Computed values

[HSE06] CaCuZnGe2 in I-4m2: volume per atom = 18.4 Å^3/atom
[HSE06] Cd6BeS3Te4 in R3m: lattice parameter a = 4.330 Å, c-axis length = 75.12 Å, ρ = 5.268 g/cm^3, mean nearest-neighbour distance = 2.586 Å, shortest Be nearest-neighbour distance = 2.425 Å, longest Be bond length in the first coordination shell = 2.595 Å
[SevenNet-0 (machine-learned potential)] La2AsN in P4/mmm, -1.2% uniaxial strain along [110]: strain energy E_s = 1.589 meV atom⁻¹, longitudinal stress in uniaxial tension (+) or compression (−) = -1.767 GPa
[N12] Sc2IrCo in P4/mmm: volume per atom = 15.5 Å^3/atom
[r²SCAN] Y2ZnSnO6 in C2/m, at 5 GPa: median ħω of optical transitions = 9.182 eV
[r²SCAN] Nb6C5N in P-31m, -1.5% biaxial strain in the (0001) plane: density of electronic states g(E) within roughly 0.4 eV on either side of the Fermi level = 0.417 states/eV per atom, strain energy E_s = 10.64 meV atom⁻¹, mean biaxial stress (tension positive) = -9.716 GPa
[SCAN+rVV10] ordered Cd0.4Zn0.6Te in I-4m2 (remark: doubtful: it includes the strain energy of another functional's geometry): formation enthalpy = -0.43 eV/atom
[PET-MAD-S 1.6 (machine-learned potential)] Y2P in P4/nmm (remark: without LO-TO splitting): highest-frequency Γ mode without LO–TO splitting = 248 1/cm
[r2SCAN+rVV10] In2ZrI6 in R-3: formation enthalpy = -1.10 eV/atom
[r2SCAN+SOC] Zr3O in R-3c, +0.75% uniaxial strain along [11-20]: density of electronic states g(E) within roughly 0.2 eV on either side of the Fermi level = 0.381 states/eV per atom, strain energy E_s = 0.457 meV atom⁻¹, longitudinal stress in uniaxial tension (+) or compression (−) = 1.089 GPa
[vdW-DF2] ordered Na0.5Li0.5GeCl3 in R3: formation enthalpy = -1.50 eV/atom
[r²SCAN] tetragonal Ruddlesden–Popper Ca3Mn2O7 (remark: not the ground state): formation enthalpy = -2.71 eV/atom
[PET-MAD-S 1.6 (machine-learned potential)] ordered Cd0.375Zn0.625S0.75Se0.25 in P3m1: C44 = 18.24 GPa, Voigt-Reuss-Hill Poisson ratio ν_VRH = 0.338, isotropic aggregate V_P = 4.508 km/s, polycrystalline transverse sound velocity = 2.232 km/s, Debye temperature derived from elastic moduli = 264.5 K
[LDA] Nb2NiAl3 in R-3m: K_0 = 179 GPa
[r²SCAN] CdH12TeO9 in R3, at 1.5 GPa: volume per atom = 9.1 Å^3/atom
[LDA] LaCrB4 in Cmmm (remark: doubtful: it includes the strain energy of another functional's geometry): formation enthalpy = -0.47 eV/atom